Computed values

Formula & Symmetry & Case & Method & Remark & Result \\
\hline
β-phase Si3N4(0001) at coverages of 6.0 NH2 nm⁻² and 6.0 NH nm⁻² & - & reaction N-H* + SiBr4 → N-SiBr3* + HBr (first ligand exchange), 1.50 nm² supercell & transition-state theory on RPBE//r2SCAN+rVV10 & r2SCAN+rVV10 missed its lab check on barriers; this method's largest rise lies between other states & log10(r/s⁻¹) per free site from the gas at 1 Torr and 100 °C -14.7; log10(r/s⁻¹) per free site from the gas at 1 Torr and 200 °C -11.6; log10(r/s⁻¹) per free site from the gas at 1 Torr and 300 °C -9.5; log10(r/s⁻¹) per free site from the gas at 1 Torr and 400 °C -8.0 \\
hydroxylated monoclinic HfO2(-111), with 2.3 terminal OH and 2.3 bridging OH per nm² & - & reaction Cr(CO)6 → Cr(CO)5* + CO (neutral ligand's displacement), 1.31 nm² cell & ωB97M-V//r2SCAN+rVV10 & not checked against measurements; a more strongly bound state lies off this path; the barrier may be largely the molecule's release from another site & activation energy from the adsorbed state 1.46 eV; overall activation energy, largest rise from any state to a later one, with desorption included 1.46 eV \\
wurtzite AlN & P63mc & Ca on Al's site next to a vacancy of Al, net spin 1 μB at charge +1 and 0 μB at charge 0 & HISS & the same atoms are lower as another defect & mass-weighted atomic displacement between the relaxed +1 and 0 charge states 1.48 amu^½ Å; maximum ionic displacement between the +1 and 0 charge states 0.12 Å \\
reaction Al(C2H5)* → Al* + C2H5* on Al-terminated Ni2Al3(10-11) & - & - & harmonic transition-state theory on r2SCAN+rVV10//rev-vdW-DF2 & the same calculation in rev-vdW-DF2 missed its lab check on barriers; the barrier may be too low, as DFT didn't follow the whole path & log₁₀ of the forward rate constant kf (s⁻¹) at 200 °C 4.5; log₁₀ of the forward rate constant kf (s⁻¹) at 300 °C 6.0; log₁₀ of the forward rate constant kf (s⁻¹) at 400 °C 7.0; log10 of the reverse reaction rate per site in s⁻¹ at unit coverages and 300 °C 3.8 \\
gaseous TeCl(NEt2) & - & name: chloro(diethylamido)tellurium & ωB97M-V//ωB97X-D3(BJ) & the ion is at best metastable & E(cation, optimized) − E(cation, neutral geometry) -0.48 eV \\
indium gallium zinc oxide & P2/m, no. 10 & Ir_Ga, Ga and Zn ordered in rows, charge 0, spin 1, about Cs symmetry, nucleus: In with 6 O at 2.16 to 2.25 Å, 3.72 Å from the atom with the most spin & HSE06 & - & e²Qq/h of ¹¹⁵In 207 MHz; asymmetry parameter η 0.50; atomic spin population (Voronoi partitioning) 0.000 electrons \\
hafnon (hafnium(IV) silicate) & - & Ta_i, at the lowest point of the migration energy curve & PBEsol & a rival form or path lies close; not checked against measurements & relaxation volume at charge +2, Fermi level at the top of the valence band 13.9 Å^3; ΔV_rel (q = +2, EF = EC) 21.2 Å^3 \\
Ir(hfac)(CO)2* → Ir(CF3C(O)CC(CF3)O)(CO)2* + H* on Ir(211) + 7.7 NH/nm² & - & 1.82 nm² cell, hfac: hexafluoroacetylacetonate & rev-vdW-DF2 & this method missed its lab check on clean surfaces' barriers; the barrier may be far too high, as the path may not begin at the reactant's lowest pose; it binds differently on the clean surface & transition-state energy relative to that on the clean surface, both referenced to the gas phase 2.46 eV \\
hafnium zirconate & Pc, no. 7 & Sr_Hf–C_O complex, chemically ordered alloy, most stable configuration at every charge state & HSE06 & its two charges lie on unlike sites or axes; not checked against measurements & trap level Et − Ev (0/−1) 3.41 eV; rate of change with pressure of ET − EV for the (0/-1) level -7 meV/GPa; pressure coefficient of the (0/-1) transition level relative to the conduction band, as depth below the CBM 18 meV/GPa \\
reaction cyclo[CH(Si)CHCHCHCH]* → (Cp)* + Si* on Si-terminated HfSi(210) (axes b < c < a) & - & - & RPBE//rev-vdW-DF2 & not checked against measurements & reaction energy relative to isolated adsorbed species, without coadsorbate interactions -0.85 eV \\
monoclinic ZrO2 & P21/c & F on O's site next to Ge on Zr's site, charge 0, spin 1/2, on the O site with 3 Zr at a mean 2.09 Å, about C1 symmetry, nucleus: F with 2 Zr at 2.10 to 2.22 Å, part of the defect, 2.48 Å from the atom with the most spin & PBEsol on HSE06 geometries & this charge is never the stable one & atomic spin population (Voronoi partitioning) 0.039 electrons \\
diffusion of the pair of substitutional S and a vacancy on Rh sites along the Σ3 (112)[1-10] symmetric tilt grain boundary in CsCl-type RhAl & - & - & RPBE & not checked against measurements & segregation energy of the defect from the RhAl lattice interior (negative = trapped at the boundary) -1.53 eV \\
Au_1 on Ag(110) & - & - & r2SCAN+rVV10 & - & shortest interatomic distance to Ag at the top of the lowest hopping barrier 2.64 Å; adatom z coordinate at the saddle point of the easiest hop, with the clean surface's topmost atom at z = 0 1.13 Å; q_Bader at the saddle point of the easiest hop -0.36 e; adatom local spin magnetic moment, magnitude, by Hirshfeld analysis at the saddle of the minimum-barrier hop 0.00 μ_B \\
α-cristobalite SiO2(101) surface with 4.9 single silanol groups/nm² & - & reaction O-Si(OEt)3* + N2H4 → O-Si(OEt)2(NHNH2)* + EtOH (co-reactant's ligand exchange; following O-H* + Si(OEt)4 → O-Si(OEt)3* + EtOH; the grafted Si is bonded to one O of the surface), 1.63 nm² supercell & HSE06-D3(BJ)//r2SCAN+rVV10 with a CCSD(T) cluster correction & r2SCAN+rVV10 missed its lab check on barriers; a higher saddle may lie on the way & activation energy from the adsorbed state 1.54 eV; transition-state energy relative to the separated reactants 0.67 eV; E(TS) − E(adsorbed products) 0.68 eV; overall activation energy (maximum energy increase from any state to any later state, including desorption) 1.54 eV \\
I atom transfer from adsorbed SiI2 to the Si-terminated Mo5Si3(110) surface, leaving SiI* & - & - & rev-vdW-DF2 & not checked against measurements & reaction energy relative to isolated adsorbed species, without coadsorbate interactions -0.65 eV \\
heavily doped BP (F-43m) with 1.56% substitution of B by C ([C] = 6.7×10²⁰ cm⁻³) & - & neutral dopants in a periodic supercell, undoped r2SCAN lattice parameters, without SOC & HSE06 on r2SCAN geometries & this method missed its lab check & computed energy gap change of the dopant-free host with an equal number of excess electrons in a homogeneous neutralizing background -0.021 eV; optical effective mass m*_opt of the dopant-free host with as many extra electrons and a uniform neutralizing background 0.368 mₑ; Drude plasma frequency of the pristine host with the same electron concentration and a uniform compensating background 1.58 eV \\
fluorine-passivated β-Ga2O3(010) with 11.6 fluorine atoms per nm² & - & ligand transfer F* + CH3COCl → Cl* + CH3COF, which hands Cl to a top Ga atom (originally bonded to 3 F and 2 O), 1.37 nm² surface cell & RPBE//r2SCAN+rVV10 & not checked against measurements; the surface is metastable, as it has a lower form & initial-state adsorption energy E_ads (negative values indicate binding) -0.13 eV \\
bare WC(0001), ending in W & - & ordered monolayer of the thiol C8H18S (R-SH → RS* + ½ H2, R = octyl), surface density 3.9 molecules per nm², 2 in each cell & rev-vdW-DF2 & this kind of calculation missed its lab check; such tilts were far too large & average cant angle of the tails, measured from the surface normal 44 degrees \\
diamond-cubic germanium & - & Vac_Ge–S_Ge complex, net spin moment: 1 μB for charge -1, 0 μB for charge -2 & DD-r2SCAN & less sure for a partly filled level; depends on the cell's size; other motions may carry the capture; such barriers missed their lab check, and real ones can be far lower & Marcus barrier height for hole trapping at the defect with charge -2 0.73 eV \\
CH3CH2I* → C2H5* + I* on Ru(0001) precovered with 2.9 CH2CHCH2/nm² & - & surface cell area 1.02 nm² & harmonic transition-state theory on r2SCAN+rVV10//rev-vdW-DF2 & the same calculation in rev-vdW-DF2 missed its lab check on clean surfaces' barriers; the program warned about an electronic state; any barrier to entering the layer is left out & base-10 logarithm of the reaction probability per incident gas molecule at 300 °C, if not blocked by the layer 0.0 \\
reaction in which HO2⁻ in water oxidizes the silicon–silicon bond of the Si model cluster SiH(SiH3)2-SiH3 & - & with 4 extra water molecules treated explicitly, 1 mol L⁻¹ etchant, oxidation via a multistep mechanism & LC-ωPBE-D3(BJ)/SMD//B3LYP-D4 & this method missed its lab check; the change with temperature is unreliable & log10 of the Eyring rate constant per bond (s⁻¹) at 80 °C and 1 M etchant -0.5 \\
carbon & Fd-3m, no. 227 & aluminum replacing carbon at the Shockley partial of 90° character, Burgers vector 1/6⟨112⟩, line along ⟨110⟩, glide plane (111), core structure: glide set, with the double-period reconstruction, one defect per 10.1 Å of line & r2SCAN & not checked against measurements & ε(0/-1) − E_VBM,bulk at the core 0.71 eV; Fermi level above the bulk VBM at which the defect in the bulk changes between charge states 0 and -1 0.64 eV \\
α-In2Se3-type monolayer In2S2Se (S-In-S-In-Se, bottom to top) & - & polarization-flipped form with the fourfold metal on top, at the lattice of the polar form with the fourfold metal at the bottom & HSE06 on r2SCAN+rVV10 geometries & not checked against measurements & computed electronic band gap 2.33 eV \\
diffusion of subsurface B toward the Sc-terminated ScSi(010) surface & - & with c < a < b, 1.7 boron atoms per square nanometre, from its most favourable site no deeper than 2.15 Å to its most favourable site on the surface & RPBE on rescaled rev-vdW-DF2 geometries & not checked against measurements; run without spin, though it may be magnetic; metastable, as a structure with a displaced host atom lies over 1 eV lower & overall electronic energy barrier (w/o ZPVE) 0.37 eV \\
2H-MoTe2 (P63/mmc) substitutionally doped with iodine to 2.6×10²⁰ cm⁻³ (1% of the tellurium sites) & - & layered bulk, neutral dopants in a periodic supercell, undoped r2SCAN+rVV10 lattice parameters, without SOC & r2SCAN on r2SCAN+rVV10 geometries & the same calculation in HSE06 missed its lab check & optical effective mass m*_opt from rigidly filling the undoped host's conduction band with as many electrons 0.570 mₑ; unscreened ħω_p (undoped host, rigid bands, same electron concentration) 0.793 eV \\
short-circuited CoSi2/o-Hf0.5Zr0.5O2/CoSi2 heterostructure (polar Pca2_1 phase, Si-terminated electrodes, all layers (001)-oriented) & - & 8 cation planes thick, ordered alloy, fluorite-type CoSi2 strained to fit the film, abrupt single-domain model, polarization counted from cubic fluorite, with 1/2 F added for each outermost cation at its top interface, polarized away from the top interface & r2SCAN+rVV10 & not checked against measurements & mean out-of-plane polar cation–anion off-centring in the bulk material 0.29 Å \\
rutile tin(IV) oxide & - & Ru_i diffusion, path: the lowest for long-range travel, charge +2 & PBEsol & a change of spin could lower the barrier; a rival form or path lies close; the supercell may bias an open shell's anisotropy; not checked against measurements & lowest eigenvalue of the saddle-point elastic dipole tensor relative to the orientation-averaged ground state (positive for lattice expansion) -17.7 eV; intermediate principal value of the saddle-point elastic dipole tensor relative to the orientation-averaged ground state (positive = expansive) 16.2 eV; max. principal value of the migration dipole tensor, transition state minus orientational average of the ground state (> 0 for expansion) 20.1 eV \\
alpha-quartz germanium(IV) oxide & - & Y_Ge–F_O complex, charge-state-specific ground-state geometry & DD-r2SCAN & not checked against measurements & Ω_rel at q = 0 20.0 Å^3; slope of the defect formation energy versus biaxial strain in the (001) plane (tensile positive) for charge state 0 -70 meV/%; dE_f/dε for uniaxial stress ∥ [100] (ε > 0 in tension, q = 0, min. over orientations) -54 meV/%; strain derivative of the defect formation energy for uniaxial stress along [100] (tensile strain positive), charge state 0, maximum over defect orientations 14 meV/% \\
V_O near the Al2O3/InP(001) interface (In-terminated InP) & - & 0.1 Å into the amorphous Al2O3 from interface 1, the upper cation-terminated (001) face of InP against Al2O3, at a site bonded to 1 Al + 2 In, Fermi level at the VBM of InP, against O2 molecules & HSE06 & one site in one model; includes a wider rearrangement of the stack; a charge may be bound only by the small cell; not checked against measurements & E_f (q = -1) 6.11 eV \\
Si/Ti-terminated Ti5Si3(0001) with one Ti atom 5.1 Å below the surface replaced by Sb & - & - & RPBE on rescaled rev-vdW-DF2 geometries & the same calculation in rev-vdW-DF2 missed its lab check on pure metals & substitution energy of Sb for Ti (Sb referenced to gas-phase SbH3 minus 3/2 H2, Ti to solid Ti) 1.63 eV \\
InMe3 adsorbed on GaN(10-10), with one F on each top Ga and one H on each top N & - & coverage 1.01 per nm², reacted: split into InC2H6F (with F from the surface, on F) and CH3 (on Ga), 1 In-C bond opened & HSE06-D3//r2SCAN+rVV10 & not checked against measurements; other products may be lower & E_ads for reactive adsorption from the gas phase (negative if exothermic) -1.86 eV \\
one HF molecule on free-standing monolayer 1H-MoS2 with a vacancy of one Mo and three of its S neighbours (cut from the upper face) & - & dissociated and chemically bound to the sheet & r2SCAN+rVV10 & the defect has reconstructed, with an atom moved to another site; one such state, which may not be the lowest & largest atomic shift in the 2D host lattice 0.74 Å; total spin magnetic moment 0.00 μ_B; magnitude of the strongest oppositely oriented atomic moment, PAW-sphere integration 0.17 μ_B; magnitude of the largest atomic moment in its PAW sphere 0.34 μ_B \\